Calculated properties

| Crystal | Symmetry | Theory | Bulk modulus K [GPa] | experiment |
|---|---|---|---|---|
| Fe | Fm-3m | PET-OMat-S (machine-learned potential) | 108 | Fe (α, Im-3m): bulk modulus = 170 GPa |
| monoclinic Nb1 S5 Ta1 | P2/m | PBEsol | 80 | - |
| In2PSb | R3m | MACE-MPA-0 (machine-learned potential) | 48 | - |
| trigonal Al6 As1 P5 | P3m1 | PET-OMAD-S (machine-learned potential) | 80 | - |
| TaWC2 | P4/mmm | PBE | 344 | - |
| CuAu-ordered InGaP2 | P-4m2 | PET-OMat-S (machine-learned potential) | 67 | - |
| In3PSb2 | I-4m2 | MACE-MPA-0 (machine-learned potential) | 47 | - |
| monoclinic Ge1 Si1 Ti2 | C2/m | PBE | 123 | - |